Calculated properties

With r2SCAN+D3(BJ), we obtain for Cu12 Ga1 In1 Sn2 (P6̄m2, no. 187) a density of states N(E) averaged over approximately E_F ± 0.4 eV of 0.280 states/eV per atom.
Calculations on the (11-20) surface of KScSeTe (R3m) (8.2 Å film) with HSE06 hybrid DFT yield a conduction band minimum below the vacuum level of 2.54 eV.
With r2SCAN meta-GGA, we obtain for a (0 1 0)-oriented surface of C1 Hf4 N5 Zr2 (C2/m, no. 12) (9.6 Å thick) a density of states N(E) averaged over approximately E_F ± 0.2 eV of 0.367 states/eV per atom.
With GGA-PBEsol, we obtain for a neutral carbon-site vacancy (V(C)) in C1 N1 Sc4 (P2/m, no. 10) (24 atoms/cell) a mean outward relaxation of the nearest neighbours around the defect of 0.066 Å and a maximum displacement of a host atom from its unrelaxed position of 0.078 Å.